{"formula": "TiRh2Al3(110)", "sg": "P4/mmm", "case": "film thickness 4.2 Å", "xc": "DFT (r2SCAN)", "mean NN distance [angstrom]": 2.538, "vertical distance between the film's topmost and bottommost nuclei [angstrom]": 2.115, "min. internuclear distance [angstrom]": 2.478}
{"formula": "Sb2AsTe2", "sg": "C2/m", "xc": "r²SCAN+D3(BJ)", "electronic DOS in a window of about ±0.4 eV centered on the Fermi energy [states/eV per atom]": 0.197}
{"formula": "NaNiO2(010)", "sg": "P2_1/c", "case": "film thickness 4.5 Å", "xc": "MACE-MPA-0 (machine-learned potential)", "surface energy σ [J m⁻²]": 1.11}
{"formula": "Hf3Pt", "sg": "Pm-3n", "xc": "DFT (r2SCAN)", "volume [Å³/atom]": 19.3}
{"formula": "Nb2Mo", "sg": "I4/mmm", "xc": "DFT-PBEsol", "formation energy [eV per atom]": -0.10}
{"formula": "LaY4Al2", "case": "(11-20) film, about 8 Å thick (on the ordered crystal's own axes), with Cd for the outermost Al", "xc": "DFT-PBEsol", "mean NN distance [angstrom]": 3.081, "thickness between the outermost atoms [angstrom]": 5.736, "dNN between a substituted site and the rest of the film [angstrom]": 3.041}
{"formula": "SrS", "case": "thin (001)-oriented layer, ≈15 Å thick, Sr → Cd substitution at the outermost Sr sites", "xc": "HSEsol", "calculated electronic band gap [eV]": 1.19}
{"formula": "Hf3ZrAu4In2", "sg": "Amm2", "xc": "DFT (r2SCAN)", "formation energy [eV per atom]": -0.54}